Computed values

[RPBE//rev-vdW-DF2] NH(ads) on Mo(321), periodic surface cell of 1.11 square nanometres: average formation energy per adsorbate at a coverage of 12.6 nm⁻², relative to gas-phase NH3 and H2 = -0.50 eV, average formation energy per adsorbate at a coverage of 14.4 nm⁻², relative to gas-phase NH3 and H2 = -0.45 eV, average formation energy per adsorbate at a coverage of 16.2 nm⁻², relative to gas-phase NH3 and H2 = -0.39 eV
[rev-vdW-DF2] nickel adlayer on NiSi(111) with mixed Ni/Si termination, periodic surface cell of 1.16 square nanometres (remark: not checked against measurements; the surface itself rearranges; at best metastable in rev-vdW-DF2; may be far too high, as forms that rebuild the surface were set aside): average formation energy per adsorbate at a coverage of 18.1 nm⁻², relative to bulk Ni = -0.02 eV, average formation energy per adsorbate at a coverage of 23.3 nm⁻², relative to bulk Ni = 0.04 eV
[r2SCAN+rVV10//rev-vdW-DF2] CN/IrAl(110), Al/Ir-terminated surface, periodic surface cell of 1.02 square nanometres (remark: not checked against measurements; at best metastable in rev-vdW-DF2; a forced packing, past saturation): adlayer energy of formation normalized per adsorbate, 12.7 adsorbates per nm², reference gases CH4, NH3 and H2 = 3.51 eV
[optB88-vdW//rev-vdW-DF2] CH3C(ads) on W(110), periodic surface cell of 1.14 square nanometres (remark: the surface itself rearranges; at best metastable in rev-vdW-DF2; a forced packing, past saturation): average formation energy per adsorbate at a coverage of 12.3 nm⁻², relative to gas-phase CH4 and H2 = 2.03 eV
[optB88-vdW//rev-vdW-DF2] layer of I atoms adsorbed on Sc/Si-terminated ScSi(010) (lattice constants c < a < b), periodic surface cell of 1.16 square nanometres (remark: not checked against measurements; at best metastable in rev-vdW-DF2; a forced packing, past saturation; the program warned about an electronic state): mean energy of formation per adsorbate from I2(g) at 7.7 per nm² = -1.91 eV
[r2SCAN+rVV10//rev-vdW-DF2] adsorbed layer of F atoms on Al-terminated Al3Ta(110), periodic surface cell of 1.4 square nanometres (remark: not checked against measurements): mean energy of formation per adsorbate from F2(g) at 0.7 per nm² = -4.56 eV, mean energy of formation per adsorbate from F2(g) at 4.3 per nm² = -4.61 eV, mean energy of formation per adsorbate from F2(g) at 6.5 per nm² = -4.59 eV, mean energy of formation per adsorbate from F2(g) at 8.6 per nm² = -4.58 eV
[RPBE//rev-vdW-DF2] adlayer of RuCp on Ru(10-15), periodic surface cell of 1.35 square nanometres (remark: not checked against measurements; a forced packing, past saturation): adlayer formation energy per adsorbate at 5.2/nm², with bulk Ru, gaseous CH4 and gaseous H2 as reference states = 7.37 eV
[rev-vdW-DF2] atomic Ni adlayer on Al/Ni-terminated NiAl(110), periodic surface cell of 0.94 square nanometres (remark: not checked against measurements): average formation energy per adsorbate at a coverage of 1.1 nm⁻², relative to bulk Ni = 0.96 eV, average formation energy per adsorbate at a coverage of 17.0 nm⁻², relative to bulk Ni = 0.17 eV, average formation energy per adsorbate at a coverage of 19.2 nm⁻², relative to bulk Ni = 0.23 eV
[rev-vdW-DF2] CH3C* on Ru/Si-terminated RuSi(110) (CsCl-type), periodic surface cell of 0.97 square nanometres (remark: not checked against measurements): average formation energy per adsorbate at a coverage of 9.3 nm⁻², relative to gas-phase CH4 and H2 = 2.27 eV, average formation energy per adsorbate at a coverage of 10.3 nm⁻², relative to gas-phase CH4 and H2 = 2.43 eV
[optB88-vdW//rev-vdW-DF2] an adlayer of atomic N on Si-terminated C54-TiSi2(111), 1.36 nm² cell (remark: not checked against measurements; the surface itself rearranges; at best metastable in rev-vdW-DF2; lies above a mixture of thinner and denser layers in rev-vdW-DF2): mean energy of formation per adsorbate from N2(g) at 11.0 per nm² = -1.23 eV
[r2SCAN+rVV10//rev-vdW-DF2] adlayer of hfac on Ir(111), 1.61 nm² cell, hfac: hexafluoroacetylacetonate (remark: not checked against measurements; lies above a mixture of thinner and denser layers in rev-vdW-DF2): adlayer formation energy per adsorbate at 1.2 nm⁻², from H2O(g), CH4(g), HF(g) and H2(g) = 8.84 eV
[RPBE//rev-vdW-DF2] an adlayer of atomic N on Al-terminated θ-CuAl2(001), 1.46 nm² cell (remark: not checked against measurements; the surface itself rearranges): mean energy of formation per adsorbate from N2(g) at 10.9 per nm² = -1.30 eV, mean energy of formation per adsorbate from N2(g) at 13.7 per nm² = -0.99 eV
[RPBE//rev-vdW-DF2] CHC(ads) layer on TaN(10-11) (ε phase, N-term.), periodic surface cell of 1.12 square nanometres (remark: not checked against measurements): average formation energy per adsorbate at a coverage of 7.1 nm⁻², relative to gas-phase CH4 and H2 = 3.81 eV
[rev-vdW-DF2] an adlayer of Cp on Si-terminated NiSi2(111), 1.54 nm² cell (remark: not checked against measurements; lies above a mixture of thinner and denser layers in rev-vdW-DF2): average formation energy per adsorbate at a coverage of 3.3 nm⁻², relative to gas-phase CH4 and H2 = 5.49 eV, average formation energy per adsorbate at a coverage of 4.6 nm⁻², relative to gas-phase CH4 and H2 = 5.77 eV
[RPBE//rev-vdW-DF2] Al-covered Rh(111) surface (atomic Al adlayer), periodic surface cell of 1.01 square nanometres (remark: not checked against measurements): average formation energy per adsorbate at a coverage of 1.0 nm⁻², relative to bulk Al = -0.75 eV, average formation energy per adsorbate at a coverage of 7.9 nm⁻², relative to bulk Al = -1.00 eV, average formation energy per adsorbate at a coverage of 9.9 nm⁻², relative to bulk Al = -1.03 eV, average formation energy per adsorbate at a coverage of 11.9 nm⁻², relative to bulk Al = -1.03 eV, average formation energy per adsorbate at a coverage of 13.9 nm⁻², relative to bulk Al = -0.95 eV, average formation energy per adsorbate at a coverage of 15.9 nm⁻², relative to bulk Al = -0.86 eV
[rev-vdW-DF2] CN/CoAl(110), Al/Co-terminated surface, periodic surface cell of 0.91 square nanometres (remark: not checked against measurements; at best metastable in rev-vdW-DF2): adlayer energy of formation normalized per adsorbate, 8.8 adsorbates per nm², reference gases CH4, NH3 and H2 = 2.26 eV